According to HSE06-D3(BJ)//r2SCAN+rVV10 with a CCSD(T) cluster correction, the etch step (*O)2SiF2 + FNO(g) → (*O)SiF3 + *ONO (FNO breaking the Si-O back bond; once the site has reacted with 1 HF) on α-cristobalite SiO2(101) with 4.9 F per nm² (1.63 nm² cell) (remark: r2SCAN+rVV10 missed its lab check on barriers; a lower path may exist) has an activation energy from the adsorbed state of 0.70 eV, a saddle-point energy relative to the separated-reactant asymptote of 0.55 eV, a reverse barrier of 0.70 eV and an overall activation energy (maximum energy increase from any state to any subsequent state) of 0.70 eV. According to DFT-r2SCAN, antipolar orthorhombic Pbca Hf0.5Zr0.5O2 (lattice-matched to the polar phase's (001) plane under -2% biaxial strain, own minimum-energy orientation, cation disorder from a single Hf16Zr16O64 SQS) (remark: not checked against measurements) has a relative energy with respect to the ferroelectric Pca2_1 film of -41.4 meV per formula unit.